DFT results

Calculations on a surface Ta atom (bonded to 10 Ta, and to 2 Cl of the adsorbate; 0.1 Å above the adsorbate-free surface's top heavy atom) beside the adsorbed product of the step WCl5 → WCl4* + Cl* on clean (110) surface of tantalum (θ = 0.81 nm⁻²) with PBEsol ΔSCF on r2SCAN+rVV10 geometries (remark: its lab check passed, but had no case like this; the product may have lower forms) yield a Ta 4f7/2 BE (vs. E_F, one-point calibration to experiment) of 22.16 eV and a ΔE_B(Ta 4f7/2) relative to the substrate line of 0.59 eV. Calculations on a surface Ta atom (bonded to 5 N, and to Mo of the adsorbate; 0.5 Å below the adsorbate-free surface's top heavy atom) beside the adsorbed product of the step MoO2Cl2 → MoO2Cl* + Cl* on bare, distorted (100) surface of cubic TaN (θ = 0.65 nm⁻²) with RPBE ΔSCF on r2SCAN+rVV10 geometries (remark: its lab check passed, but had no case like this; the thin slab distorts; the surface is metastable, as it has a lower form; the program warned about the relaxation's electronic state; the slab is probably too thin, so it may be 0.4 eV off; its calibration, in a metal, may not carry over; the product may have lower forms) yield a Ta 4f7/2 BE (vs. E_F, one-point calibration to experiment) of 23.36 eV.